When an O atom (bonded to 1 In, 1 Ga and 1 Zn; 3.82 Å from the defect) at interstitial H (charge +1; as a hydroxyl; nearest metals Ga at 2.4 Å, Zn at 2.7 Å, Zn at 2.9 Å, Zn at 2.9 Å and Ga at 3.1 Å) in amorphous InGaZnO4 of low density (5.24 g/cm³) is calculated with DFT-r2SCAN (remark: such values missed their lab check; a learned potential made the glass), the quadrupole coupling C_Q of ¹⁷O is 5.47 MHz and the field-gradient asymmetry η is 0.47.
We ran HSE06 on r2SCAN geometries on an O atom (bonded to 3 Zn; 3.59 Å from the defect) at an O vacancy holding one H (charge +1; as H on metal; the missing O was bonded to 2 Ga and 1 Zn; nearest metals Ga at 1.8 Å, Zn at 2.3 Å, Ga at 2.3 Å, Zn at 3.1 Å and Ga at 3.1 Å) in amorphous multicomponent oxide with In, Ga and Zn cations in a mole ratio of 1:3:6 (remark: such values missed their lab check; a learned potential made the glass) and found that its quadrupole coupling C_Q of ¹⁷O is 4.68 MHz.
When an O atom (bonded to 3 In and 1 Zn; 3.48 Å from the defect) at an O vacancy (charge +2; the missing O was bonded to 2 In and 2 Zn; nearest metals In at 2.2 Å, In at 2.3 Å, Zn at 2.4 Å, Zn at 2.8 Å and Zn at 3.0 Å) in amorphous multicomponent oxide with In, Ga and Zn cations in a mole ratio of 3:1:1 is calculated with LAK on r2SCAN geometries (remark: such values missed their lab check; a learned potential made the glass; the sign means little, as η is near 1), the quadrupole coupling C_Q of ¹⁷O is -1.24 MHz.